[RPBE ΔSCF on r2SCAN+rVV10 geometries] bare Rh(111), Cl atom (bonded to Si) of intact adsorbed SiMeCl3, coverage 1.01 per nm² (remark: not checked against measurements; at best metastable, as a reacted form is lower; the hole is probably overscreened in this small cell; a charge-transfer final state, so the main line may lie higher): core-level Cl 2p3/2 binding-energy shift (relative to Cl bonded to Si in gaseous SiMeCl3, after adding the adsorbate-free surface's work function) = -0.74 eV
[r2SCAN ΔSCF on r2SCAN+rVV10 geometries] ZrO2(-111) (monoclinic, hydroxylated, bridging OH at 4.5 nm⁻²), Cl atom (bonded to Si, and to Zr of the surface; one of 2 alike) of intact adsorbed SiHCl3, adsorbed at a surface density of 0.75 × 10¹⁴ per cm² (remark: not checked against measurements; at best metastable, as a reacted form is lower; a bond of the surface opens): Cl 2p3/2 core-level shift (CLS) from the line of Cl bound to Si in gas-phase SiHCl3 = -3.35 eV, Cl 2p3/2 CLS in the initial-state approximation, relative to Cl bonded to Si in isolated SiHCl3 molecules = -1.64 eV, final-state contribution to the Cl 2p3/2 core-level shift relative to Cl bonded to Si in gas-phase SiHCl3 = -1.71 eV
[r2SCAN ΔSCF on r2SCAN+rVV10 geometries] clean m-HfO2(-111), Cl atom (bonded to Al, and to Hf of the surface; one of 2 alike) of intact adsorbed AlCl3, adsorbed at a surface density of 0.76 × 10¹⁴ per cm² (remark: not checked against measurements): Cl 2p3/2 core-level shift (CLS) from the line of Cl bound to Al in gas-phase AlCl3 = -1.88 eV, Cl 2p3/2 CLS in the initial-state approximation, relative to Cl bonded to Al in isolated AlCl3 molecules = -0.47 eV, final-state contribution to the Cl 2p3/2 core-level shift relative to Cl bonded to Al in gas-phase AlCl3 = -1.41 eV
[PBEsol ΔSCF on r2SCAN+rVV10 geometries] amorphous SiO2 surface at a coverage of 4.1 F atoms per nm², Cl atom (bonded to Al; one of 3 alike) of intact adsorbed AlCl3, adsorbed at a surface density of 0.69 × 10¹⁴ per cm² (remark: not checked against measurements; one small patch, and a learned potential made the glass; the surface is metastable, as it has a lower form): Cl 2p3/2 core-level shift (CLS) from the line of Cl bound to Al in gas-phase AlCl3 = -1.69 eV
[HSE06 ΔSCF on r2SCAN+rVV10 geometries] β-Si3N4(0001) with 6.0 OH and 6.0 NH per nm², Cl atom (bonded to Si; one of 5 alike) of intact adsorbed Si2Cl6, coverage 0.67 per nm² (remark: not checked against measurements; the surface is metastable, as it has a lower form; partly dissociated, with a bond stretched by over 18%; a bond of the surface opens): Cl 2p3/2 core-level shift (CLS) from the line of Cl bound to Si in gas-phase Si2Cl6 = -1.20 eV
[PBEsol ΔSCF on r2SCAN+rVV10 geometries] bare AlN(10-10), Cl atom (in Cl4Si2; bonded to Si; one of 2 alike) of reacted Si2Cl6 (split into Cl4Si2 (on Al and N) and 2 × Cl (on Al)), coverage 1.08 per nm² (remark: not checked against measurements; other products may be lower): Cl 2p3/2 core-level shift (CLS) from the line of Cl bound to Si in gas-phase Si2Cl6 = -1.41 eV
[RPBE ΔSCF on r2SCAN+rVV10 geometries] bare Cu(111), Cl atom (in BCl2; bonded to B) of the adsorbed product of the step BCl3 → BCl2* + Cl*, coverage 1.14 per nm² (remark: not checked against measurements; the product may have lower forms): Cl 2p3/2 binding energy shift relative to Cl bonded to B in gas-phase BCl3 (work function of the adsorbate-free surface added) = -3.15 eV
[HSE06 ΔSCF on r2SCAN+rVV10 geometries] clean wz-ZnO(10-10) surface, Cl atom (in Cl3Si; bonded to Si, and to Zn of the surface; Cl-Si 2.10 Å, Cl-surface Zn 2.56 Å) of the adsorbed product of the step Si2Cl6 → SiCl3* + SiCl3* (SiCl3 = trichlorosilyl), adsorbed at a surface density of 0.75 × 10¹⁴ per cm² (remark: not checked against measurements; the product may have lower forms): Cl 2p3/2 core-level shift (CLS) from the line of Cl bound to Si in gas-phase Si2Cl6 = -0.69 eV
[PBEsol ΔSCF on r2SCAN+rVV10 geometries] pristine molybdenum (110) substrate, Cl atom (bonded to W, and to 2 Mo of the surface) of intact adsorbed WOCl4, adsorbed at a surface density of 0.89 × 10¹⁴ per cm² (remark: not checked against measurements; partly dissociated, with a bond stretched by over 18%; at best metastable, as a reacted form is lower): Cl 2p3/2 binding energy shift relative to Cl bonded to W in gas-phase WOCl4 (work function of the adsorbate-free surface added) = -2.10 eV
[r2SCAN ΔSCF on r2SCAN+rVV10 geometries] clean (100) surface of TiN, Cl atom (in AlCl2; bonded to Al, and to Ti of the surface; one of 2 alike) of the adsorbed product of the step AlCl3 → AlCl2* + Cl*, adsorbed at a surface density of 0.86 × 10¹⁴ per cm² (remark: not checked against measurements; the product may have lower forms): Cl 2p3/2 binding energy shift relative to Cl bonded to Al in gas-phase AlCl3 (work function of the adsorbate-free surface added) = -4.20 eV, Cl 2p3/2 BE shift, initial-state part (adsorbate-free surface WF added, reference: Cl bonded to Al in gas-phase AlCl3) = -1.60 eV, Cl 2p3/2 BE shift due to final-state effects, referenced to Cl bound to Al in AlCl3 vapor (WF of the adsorbate-free surface added to the BE) = -2.60 eV
[HSE06 ΔSCF on r2SCAN+rVV10 geometries] hydroxylated α-Al2O3(0001) (15.3 bridging OH/nm²), Cl atom (bonded to W; accepting 2 H bonds from O; one of 3 alike) of intact adsorbed WOCl4, adsorbed at a surface density of 0.73 × 10¹⁴ per cm² (remark: not checked against measurements; a bond of the surface opens; less sure, as electrons probably drifted into a level that the hole pulls down): Cl 2p3/2 core-level shift (CLS) from the line of Cl bound to W in gas-phase WOCl4 = -2.60 eV
[r2SCAN ΔSCF on r2SCAN+rVV10 geometries] bare Si(100) slab with p(2×2) dimer buckling, Cl atom (bonded to Si of the surface) of reacted TaCl5 (split into Cl4Ta (on Si) and Cl (on Si)), adsorbed at a surface density of 0.85 × 10¹⁴ per cm² (remark: not checked against measurements; other products may be lower): Cl 2p3/2 core-electron binding-energy shift relative to molecular TaCl5 in the gas phase, Cl bound to Ta, mean over 5 atoms = -1.98 eV, Cl 2p3/2 CLS, initial-state component, relative to Cl bonded to Ta in TaCl5(g), 5-atom mean = -0.40 eV, final-state effect on the Cl 2p3/2 BE shift, referenced to Cl bonded to Ta in the gas-phase TaCl5 molecule (average of 5 such atoms) = -1.58 eV
[PBEsol ΔSCF on r2SCAN+rVV10 geometries] bare Ta(110), Cl atom (bonded to 3 Ta of the surface) of reacted SiMe3Cl (split into C3H9Si (on Ta) and Cl (on Ta)), coverage 0.81 per nm² (remark: not checked against measurements; other products may be lower): core-level Cl 2p3/2 binding-energy shift (relative to Cl bonded to Si in gaseous SiMe3Cl, after adding the adsorbate-free surface's work function) = -0.62 eV
[PBEsol ΔSCF on r2SCAN+rVV10 geometries] pristine β-Ga2O3(010), Cl atom (in Cl3Hf; bonded to Hf) of reacted HfCl4 (split into Cl3Hf (on Ga and O) and Cl (on Ga)), adsorbed at a surface density of 0.73 × 10¹⁴ per cm² (remark: not checked against measurements; the surface is metastable, as it has a lower form; other products may be lower): Cl 2p3/2 core-level shift (CLS) from the line of Cl bound to Hf in gas-phase HfCl4 = -2.35 eV
[RPBE ΔSCF on r2SCAN+rVV10 geometries] pristine iridium (111) substrate, Cl atom (bonded to Ir of the surface; one of 4 alike) of intact adsorbed SnCl4, adsorbed at a surface density of 0.98 × 10¹⁴ per cm² (remark: not checked against measurements; partly dissociated, with a bond stretched by over 18%; at best metastable, as a reacted form is lower): Cl 2p3/2 binding energy shift relative to Cl bonded to Sn in gas-phase SnCl4 (work function of the adsorbate-free surface added) = -3.22 eV